With DD-PBE0 on HSE06 geometries, we obtain for a substitutional nitrogen impurity at the oxygen site next to a substitutional silicon impurity at the aluminum site (NO–SiAl) in α-aluminum(III) oxide [No. 167] (-1 charge state, S = 1/2, symmetry close to C1) (remark: this charge is never the stable one) a net spin on all the Al atoms of 0.03 electrons, a net spin on all the N atoms of 0.04 electrons, a net spin on all the O atoms of 0.39 electrons and a net spin on all the Si atoms of 0.54 electrons.

Calculations on a substitutional germanium impurity at the aluminum site next to a substitutional scandium impurity at the aluminum site (GeAl–ScAl) in 2H-aluminium nitride (0 charge state, S = 1/2, symmetry close to C1) with hybrid DFT (HSE06) (remark: this charge is never the stable one) yield a net spin on all the Al atoms of 0.15 electrons, a net spin on all the Ge atoms of 0.24 electrons, a net spin on all the N atoms of 0.41 electrons and a net spin on all the Sc atoms of 0.20 electrons.